First-principles data

SiO2 on strained Si0.75Ge0.25(001), lattice-matched in-plane to Si, Si dangling bond (backed by two Si and one Ge, a centre of the Pb family) with B in place of the Si near the interface, distance from interface 1 into the Si0.75Ge0.25: 0.9 Å by HISS (remark: one site in one model; the same calculation in HSE06 missed its lab check) => E_t − E_v (0/-1), Si0.75Ge0.25 1.12 eV